Calculated properties

r2SCAN gives AgTaKr2Cl6 (space group Fm-3m) a computed band-gap energy of 2.98 eV.

HSE06 predicts that TiRhP (space group Pnma) has a computed band-gap energy of 0.00 eV.

DD-r2SCANH with spin-orbit coupling predicts that Sr2NiH4 (strontium nickel hydride) (space group P-3m1) has a computed band-gap energy of 0.37 eV.

HSEsol gives MgInPTe (space group R3m) a computed band-gap energy of 1.27 eV.